Calculated properties

At the DFT-r2SCAN level, Ru2TiSi in P4/mmm shows a mean Bader charge (Ru) of -0.91 e, a mean Bader charge (Ti) of 1.48 e and a mean Bader charge (Si) of 0.35 e. At the DFT-r2SCAN level, EuTiV2O8 in C2 shows a mean Bader charge (Eu) of 1.88 e, a mean Bader charge (Ti) of 2.37 e, a mean Bader charge (V) of 2.26 e and a mean Bader charge (O) of -1.09 e. According to r2SCAN+rVV10, Sn₂GeS₄ in P2₁/m, monoclinic has a mean Bader charge (Sn) of 1.10 e, a mean Bader charge (Ge) of 1.40 e and a mean Bader charge (S) of -0.90 e. According to DFT-r2SCAN, Y₂Pd₂Al₃ in C2/m, monoclinic has a mean Bader charge (Y) of 1.61 e, a mean Bader charge (Pd) of -2.61 e and a mean Bader charge (Al) of 0.67 e. According to DFT-r2SCAN, RbSc(SeO₄)₂ in P3̄, trigonal has a mean Bader charge (Rb) of 0.91 e, a mean Bader charge (Sc) of 2.21 e, a mean Bader charge (Se) of 3.03 e and a mean Bader charge (O) of -1.15 e. According to DFT-r2SCAN, Ce₂HSe₂F in P6̄m2, hexagonal has a mean Bader charge (Ce) of 1.93 e, a mean Bader charge (H) of -0.60 e, a mean Bader charge (Se) of -1.22 e and a mean Bader charge (F) of -0.82 e. At the DFT-r2SCAN level, LaAgAu in Pmma, orthorhombic shows a mean Bader charge (La) of 1.58 e, a mean Bader charge (Ag) of -0.58 e and a mean Bader charge (Au) of -1.00 e. At the r2SCAN+rVV10 level, NH4LiPO3F in P21/c shows a mean Bader charge (Li) of 0.90 e, a mean Bader charge (P) of 3.88 e, a mean Bader charge (O) of -1.58 e, a mean Bader charge (N) of -1.20 e, a mean Bader charge (H) of 0.51 e and a mean Bader charge (F) of -0.85 e. According to DFT-r2SCAN, YPdCu₄ in P6̄m2, hexagonal has a mean Bader charge (Y) of 1.77 e, a mean Bader charge (Pd) of -0.84 e and a mean Bader charge (Cu) of -0.23 e. According to DFT-r2SCAN, Ca₂Pd₄Bi₃ in Cmce, orthorhombic has a mean Bader charge (Ca) of 1.42 e, a mean Bader charge (Pd) of -0.68 e and a mean Bader charge (Bi) of -0.04 e. At the DFT-r2SCAN level, Hf2Ti2Nb3 in R-3m shows a mean Bader charge (Hf) of 0.46 e, a mean Bader charge (Ti) of 0.61 e and a mean Bader charge (Nb) of -0.71 e. According to r2SCAN+rVV10, K₄La₃AcSe₈ in R3̄m, rhombohedral has a mean Bader charge (K) of 0.80 e, a mean Bader charge (La) of 1.86 e, a mean Bader charge (Ac) of 1.99 e and a mean Bader charge (Se) of -1.35 e. At the DFT-r2SCAN level, Ca2AgIn in P4/mmm shows a mean Bader charge (Ca) of 1.32 e, a mean Bader charge (Ag) of -1.23 e and a mean Bader charge (In) of -1.41 e. At the DFT-r2SCAN level, VNiRuPt in Pmmm, orthorhombic shows a mean Bader charge (V) of 1.27 e, a mean Bader charge (Ni) of 0.01 e, a mean Bader charge (Ru) of -0.28 e and a mean Bader charge (Pt) of -1.00 e. At the DFT-r2SCAN level, Ti₄V₃Cr₅ in Amm2, orthorhombic shows a mean Bader charge (Ti) of 1.20 e, a mean Bader charge (V) of -0.18 e and a mean Bader charge (Cr) of -0.85 e. According to r2SCAN+rVV10, C₈H₃NOS₂ in P2₁/c, monoclinic has a mean Bader charge (C) of 0.20 e, a mean Bader charge (H) of 0.10 e, a mean Bader charge (O) of -1.18 e, a mean Bader charge (N) of -1.27 e and a mean Bader charge (S) of 0.28 e. According to DFT-r2SCAN, BaSrPdSi3 in Fmmm has a mean Bader charge (Ba) of 1.25 e, a mean Bader charge (Sr) of 1.39 e, a mean Bader charge (Pd) of -0.95 e and a mean Bader charge (Si) of -0.56 e. At the r2SCAN+U level, CoRh₂IrO₈ in P2/m, monoclinic shows a mean Bader charge (Co) of 1.60 e, a mean Bader charge (Rh) of 1.70 e, a mean Bader charge (Ir) of 2.08 e and a mean Bader charge (O) of -0.88 e. At the r2SCAN+rVV10 level, YGaTe2 in R-3m shows a mean Bader charge (Y) of 1.82 e, a mean Bader charge (Ga) of 0.47 e and a mean Bader charge (Te) of -1.15 e. According to DFT-r2SCAN, LaRhAl in Pnma, orthorhombic has a mean Bader charge (La) of 1.31 e, a mean Bader charge (Rh) of -2.27 e and a mean Bader charge (Al) of 0.96 e. At the r2SCAN+rVV10 level, Cd₃AsIBr₂ in Pm, monoclinic shows a mean Bader charge (Cd) of 0.76 e, a mean Bader charge (As) of -0.67 e, a mean Bader charge (I) of -0.39 e and a mean Bader charge (Br) of -0.60 e. At the r2SCAN+rVV10 level, BaHfSe₃ in P6₃/mmc, hexagonal shows a mean Bader charge (Ba) of 1.55 e, a mean Bader charge (Hf) of 2.03 e and a mean Bader charge (Se) of -1.19 e. At the DFT-r2SCAN level, Y₂MgRu₅B₂ in P4/mbm, tetragonal shows a mean Bader charge (Y) of 1.62 e, a mean Bader charge (Mg) of 1.54 e, a mean Bader charge (Ru) of -0.82 e and a mean Bader charge (B) of -0.35 e. According to DFT-r2SCAN, Y₃Pt₄Al₇ in C2/m, monoclinic has a mean Bader charge (Y) of 1.72 e, a mean Bader charge (Pt) of -3.60 e and a mean Bader charge (Al) of 1.32 e. According to DFT-r2SCAN, Ca₃Ga₂Ge₂ in C2/m, monoclinic has a mean Bader charge (Ca) of 1.37 e, a mean Bader charge (Ga) of -0.73 e and a mean Bader charge (Ge) of -1.33 e. At the DFT-r2SCAN level, MgInSn₂ in P4/mmm, tetragonal shows a mean Bader charge (Mg) of 1.46 e, a mean Bader charge (In) of -0.16 e and a mean Bader charge (Sn) of -0.65 e. At the DFT-r2SCAN level, AgAl₄ in I4/mmm, tetragonal shows a mean Bader charge (Ag) of -0.77 e and a mean Bader charge (Al) of 0.19 e. According to DFT-r2SCAN, ScNi3Zn2 in P6/mmm has a mean Bader charge (Sc) of 1.64 e, a mean Bader charge (Ni) of -0.47 e and a mean Bader charge (Zn) of -0.12 e. At the DFT-r2SCAN level, Ti₇V₆ in R3̄m, rhombohedral shows a mean Bader charge (Ti) of 0.63 e and a mean Bader charge (V) of -0.74 e. According to DFT-r2SCAN, Ti₃NiPt₂Ga₂Al in Amm2, orthorhombic has a mean Bader charge (Ti) of 1.45 e, a mean Bader charge (Ni) of -1.58 e, a mean Bader charge (Pt) of -2.09 e, a mean Bader charge (Ga) of -0.07 e and a mean Bader charge (Al) of 1.57 e. According to DFT-r2SCAN, CaRhAs₂ in Cmcm, orthorhombic has a mean Bader charge (Ca) of 1.44 e, a mean Bader charge (Rh) of -0.47 e and a mean Bader charge (As) of -0.49 e. At the r2SCAN+rVV10 level, Fr₂GeOS₂ in C2/m, monoclinic shows a mean Bader charge (Fr) of 0.83 e, a mean Bader charge (Ge) of 1.83 e, a mean Bader charge (O) of -1.30 e and a mean Bader charge (S) of -1.09 e.